First-principles data

MoVSe2Te2 [P3m1] / SCAN+rVV10 / magnetic moment: 0.16 μB per atom
MnCo2AuN [P4/mmm], with the lattice vectors of MnCo2CuN / PBEsol+SOC / magnetic moment: 1.12 μB per atom
ZrCoNiSi2 [I-4m2] / DFT-PBEsol / magnetic moment: 0.11 μB per atom
PtNi2Co3 [P4/mmm] / WC / magnetic moment: 1.13 μB per atom
Mn5Cu [Cmmm] / vdW-DF (remark: doubtful: the run may have ended in a false, metastable or unconverged electronic or spin state) / magnetic moment: 0.00 μB per atom
MnPt8 [I4/mmm], +4.5% [100]/[001] shear strain / r2SCAN+rVV10 / magnetic moment: 0.58 μB per atom
Cr3CoSn2 [P4mm] / DFT-r2SCAN (remark: doubtful) / magnetic moment: 0.81 μB per atom
Cs2MoF5 [P4/mmm], +0.75% isotropic strain within the (001) plane / DFT-PBEsol (remark: not the ground state) / magnetic moment: 0.38 μB per atom